First-principles data

Crystal  Symmetry  Case  Theory  Remark  Result
diamond cubic Si  Fd-3m  In on Si's site next to Zn on Si's site, charge 0, spin 1/2, about Cs symmetry, nucleus: Si with 1 Zn at 2.32 Å and 3 Si at 2.33 to 2.36 Å, 4.07 Å from the atom with the most spin  r2SCAN on HSE06 geometries  the cell is far too small for this state  net spin on the atom (in its Voronoi cell) 0.002 electrons
MoF5* on Si-terminated Mo3Si(110)  -  -  detailed balance with unit sticking on rev-vdW-DF2  this method missed its lab check on binding energies; some starts fell apart, so it may be short-lived  log10 of the desorption rate constant in s⁻¹ (200 °C) -10.7; log10 of the desorption rate constant in s⁻¹ (300 °C) -5.5; log10 of the desorption rate constant in s⁻¹ (400 °C) -1.9